HfZr3GeO10 [R3m] by DFT (PBEsol) → me* 3.32 m_e
PbFe2ZrO6 [R32, No. 155], on the lattice of PbAl2ZrO6 by DFT (PBEsol) → net magnetization 0.59 μB/atom
GaSbAl4N2P4 [Cm] by DFT-LDA (remark: doubtful: it includes the strain energy of another functional's geometry) → E_f -0.53 eV/atom
CdZnSSe [R3m] by DFT (PBEsol) → softest optical mode frequency at q = 0 (negative if unstable) 46.14 cm⁻¹